DFT results

At the r2SCAN+rVV10 level, orthorhombic Al3PAs2 in Imm2, orthorhombic shows a formation enthalpy of -0.65 eV atom⁻¹.

At the SCAN level, trigonal In2AlP2Sb in P3m1, trigonal (remark: doubtful: it includes the strain energy of another functional's geometry) shows a formation enthalpy of -0.32 eV atom⁻¹.

According to GGA-PBEsol, orthorhombic Hg5S2Se2Te in C222, orthorhombic has a formation enthalpy of -0.17 eV atom⁻¹.

According to GGA-PBE, ZrTiGe2 in P-6m2 (started as P3m1) has a formation enthalpy of -0.61 eV atom⁻¹.